First-principles data

LiTeTl (P4/nmm, No. 129)
functional: r2SCAN+rVV10, at 300 K with vibrations
phonon-corrected volume V at room temperature from the r2SCAN meta-GGA: 28.84 Å^3/atom